At the r2SCAN+rVV10 level, a free-standing Hf0.5Zr0.5O2 slab (parent phase: polar orthorhombic Pca21, orientation: (101), cation layers: 8) (polar axis c, Hf and Zr in alternate planes, at -3% biaxial strain, bare, faces named by its polarization as cut) (remark: this method missed its lab check; the film left that phase as it relaxed, and what it became depends on the search) shows a cation layer 7–8 spacing change vs. bulk (layer 1 at the positive polar face) of -6.8 %.
At the r2SCAN+rVV10 level, a free-standing ZrO2 slab (parent phase: polar orthorhombic Pca21, orientation: (101), cation layers: 12) (without surface passivation, polar axis along [001], surfaces designated by the film's polarization as cut) (remark: this method missed its lab check; the film left that phase as it relaxed, and what it became depends on the search) shows a cation layer 7–8 spacing change vs. bulk (layer 1 at the positive polar face) of -1.2 %, a cation layer 8–9 spacing change vs. bulk (layer 1 at the positive polar face) of 0.2 %, a cation layer 9–10 spacing change vs. bulk (layer 1 at the positive polar face) of -3.7 %, a cation layer 10–11 spacing change vs. bulk (layer 1 at the positive polar face) of 11.9 % and a cation layer 11–12 spacing change vs. bulk (layer 1 at the positive polar face) of -18.0 %.